SrO(100) (Fm-3m) with a Cs2PaF7(001) (C2/c) overlayer by r2SCAN+rVV10 -> ideal work of separation (W_sep) 0.767 J/m², smallest cross-interface atomic separation 2.13 Å, interfacial dipole shift 1.76 eV
Au(111)/baddeleyite-type HfO2(−111) by r2SCAN+rVV10 (remark: this method failed a lab check: a work of adhesion's change between two substrates) -> separation work 0.770 J/m², interfacial work of adhesion (bounded above by 2γ of the metal) 0.774 J/m², wetting angle 112 degrees
Si(100) (Fd-3m) with an YNiSb(100) (F-43m) overlayer, fit 2 by r2SCAN+rVV10 -> ideal work of separation (W_sep) 2.29 J/m², smallest cross-interface atomic separation 2.20 Å, interfacial dipole shift -1.19 eV
HfS2(0001) (P-3m1) with a HfGe2(010) (Cmcm) overlayer by r2SCAN+rVV10 (remark: this method failed a lab check: work of separation) -> ideal work of separation (W_sep) 1.09 J/m²
CdSe(110) (F-43m) with a Bi2Sn2O7(110) (Fd-3m) overlayer by r2SCAN+rVV10 -> ideal work of separation (W_sep) 0.501 J/m², smallest cross-interface atomic separation 2.36 Å, interfacial dipole shift -0.111 eV
BaAl2Te4(100) (P4/nbm) with a TiSi2(010) (Cmcm) overlayer, fit 2 by r2SCAN+rVV10 (remark: this method failed a lab check: work of separation) -> ideal work of separation (W_sep) 0.958 J/m²
Gd2Sn2O7(110) (Fd-3m) with a MgPd(110) (Pm-3m) overlayer by r2SCAN+rVV10 (remark: this method failed a lab check: work of separation) -> ideal work of separation (W_sep) 1.35 J/m²
ZrO2(110) (P2_1/c) with a Nd(0001) (P6_3/mmc) overlayer by r2SCAN+rVV10 (remark: this method failed a lab check: work of separation) -> ideal work of separation (W_sep) 1.74 J/m²
GaAs(110) (F-43m) with an Al5C3N(0001) (P6_3/mmc) overlayer by r2SCAN+rVV10 -> ideal work of separation (W_sep) 0.404 J/m², smallest cross-interface atomic separation 2.16 Å, interfacial dipole shift -0.662 eV
Ta3N5(001) (Cmcm) with a ZrSe3(001) (P2_1/m) overlayer by r2SCAN+rVV10 -> ideal work of separation (W_sep) 0.587 J/m², smallest cross-interface atomic separation 2.84 Å, interfacial dipole shift 0.0103 eV
F-43m CdTe(110) on P21/c LaVO4(001) by r2SCAN+rVV10 -> ideal work of separation (W_sep) 0.514 J/m², smallest cross-interface atomic separation 2.31 Å, interfacial dipole shift 0.179 eV
CoSi2(111) (Fm-3m) with a MoO2(101) (P4_2/mnm) overlayer by r2SCAN+rVV10 -> ideal work of separation (W_sep) 1.97 J/m², smallest cross-interface atomic separation 1.68 Å
R3m Sb2TeSe2(0001) on I4/mmm Bi2O2Te(112) by r2SCAN+rVV10 -> ideal work of separation (W_sep) 0.348 J/m², smallest cross-interface atomic separation 3.30 Å
P63/mmc YCuO2(11-22) on Pm-3m BaSnO3(110), fit 3 by r2SCAN+rVV10 -> ideal work of separation (W_sep) 1.74 J/m², smallest cross-interface atomic separation 2.04 Å, interfacial dipole shift 0.0309 eV
P63/mmc MoSe2(0001) on P-4m2 CdZnTe2(100) [zincblende (110)] by r2SCAN+rVV10 -> ideal work of separation (W_sep) 0.220 J/m², smallest cross-interface atomic separation 3.51 Å, interfacial dipole shift 0.0208 eV
La4O4Se3(110) (Amm2) with a Ti3B4(001) (Immm) overlayer by r2SCAN+rVV10 (remark: this method failed a lab check: work of separation) -> ideal work of separation (W_sep) 2.06 J/m²
GaPO4(0001) (P3_121) with a Sr3P2O8(0001) (R-3m) overlayer by r2SCAN+rVV10 -> ideal work of separation (W_sep) 1.22 J/m², smallest cross-interface atomic separation 1.87 Å, interfacial dipole shift -2.93 eV
Mo(110)/InTaO4(−111) by r2SCAN+rVV10 (remark: this method failed a lab check: a work of adhesion's change between two substrates) -> separation work 2.22 J/m², interfacial work of adhesion (bounded above by 2γ of the metal) 2.22 J/m², wetting angle 110 degrees
CdS(0001)B (P6_3mc) with a Cr2AlC(0001) (P6_3/mmc) overlayer, fit 2 by r2SCAN+rVV10 (remark: this method failed a lab check: work of separation) -> ideal work of separation (W_sep) 3.36 J/m²
YCrO3(100) (Pnma) with a LaAlO3(110) (Pm-3m) overlayer by r2SCAN+rVV10 -> ideal work of separation (W_sep) 3.73 J/m², smallest cross-interface atomic separation 1.93 Å, interfacial dipole shift 0.197 eV
MgPdF6(0001) (R-3) with a PtS2(0001) (P-3m1) overlayer by r2SCAN+rVV10 -> ideal work of separation (W_sep) 0.393 J/m², smallest cross-interface atomic separation 2.81 Å, interfacial dipole shift -2.55 eV
SrMg2Bi2(10-11) (P-3m1) with a BaSiN2(010) (Cmce) overlayer by r2SCAN+rVV10 -> ideal work of separation (W_sep) 0.747 J/m², smallest cross-interface atomic separation 2.15 Å, interfacial dipole shift -2.39 eV
SrMg2N2(10-11) (P-3m1) with a Rh(111) (Fm-3m) overlayer, fit 3 by r2SCAN+rVV10 (remark: this method failed a lab check: work of separation) -> ideal work of separation (W_sep) 1.58 J/m²
CdTe(110) (F-43m) with an Y2S3(10-1) (P2_1/m) overlayer by r2SCAN+rVV10 -> ideal work of separation (W_sep) 0.429 J/m², smallest cross-interface atomic separation 2.50 Å, interfacial dipole shift -0.173 eV